Q: What does DFT-r2SCAN give for Cd2Si2P3Sb (C2)?
A: The heat of formation is -0.18 eV atom⁻¹.

Q: What does rVV10 give for SnPtS3Se (Cm)?
A: The heat of formation is -0.44 eV atom⁻¹.

Q: What does DFT-HSE06 give for Al2ZnNiSr (I4mm)?
A: The heat of formation is -0.31 eV atom⁻¹.

Task: estimate the DFT-PBEsol result for InMg2NaS4 (I-42m).
Answer: heat of formation -1.13 eV atom⁻¹

Q: What does DFT-r2SCAN give for SnAgLu (P6_3mc)?
A: The heat of formation is -0.56 eV atom⁻¹.

Task: estimate the DFT-PBEsol result for NiPtMo2 (Pmm2).
Answer: heat of formation -0.19 eV atom⁻¹

Task: estimate the DFT-PBEsol result for CuPd2In (Fm-3m).
Answer: heat of formation -0.39 eV atom⁻¹

Q: What does DFT-HSE06 give for IrLa2 (Pnnm) (remark: doubtful)?
A: The heat of formation is -0.69 eV atom⁻¹.

Task: estimate the SevenNet-0 (machine-learned potential) result for V2ZrB2 (I4/mmm).
Answer: heat of formation -0.65 eV atom⁻¹

Task: estimate the DFT-r2SCAN result for SnCs2ClBr5 (I4mm).
Answer: heat of formation -1.61 eV atom⁻¹

Task: estimate the r2SCAN+D3(BJ)+SOC result for Al5Ta (Cm).
Answer: heat of formation -0.13 eV atom⁻¹

Q: What does TPSS give for SnCa2GeSe4 (P2/m) (remark: doubtful: it includes the strain energy of another functional's geometry)?
A: The heat of formation is -1.21 eV atom⁻¹.

Q: What does DFT-PBEsol give for Ga2Sc3YN6 (P2/m)?
A: The heat of formation is -1.28 eV atom⁻¹.

Task: estimate the optB88-vdW result for W3Ti2N5 (P-6m2) (remark: doubtful: it includes the strain energy of another functional's geometry).
Answer: heat of formation -1.01 eV atom⁻¹

Q: What does SCAN+rVV10 give for MoSn2SiO6 (R3) (remark: doubtful: it includes the strain energy of another functional's geometry)?
A: The heat of formation is -1.99 eV atom⁻¹.

Task: estimate the SCAN result for CdScSbTe (R3m) (remark: doubtful: it includes the strain energy of another functional's geometry).
Answer: heat of formation -0.53 eV atom⁻¹